Calculated properties

Task: estimate the B3LYP result for paraelectric LiNbO3 (R-3c).
Answer: calculated direct gap E$_g$^dir 4.35 eV, calculated energy gap including spin-orbit interaction 4.23 eV, ρ$_{calc}$ 4.57 g cm⁻³ and energy relative to the most stable decomposition products 29 meV/atom
In the lab, LiNbO3 (R3c) shows a smallest direct gap of 4.0 eV (single crystal, 298 K, direct transition) and a band gap of 4.0 eV (approximate value). In the lab, LiNbO3 (trigonal, R3c) shows a density of 4.65 g/cm³.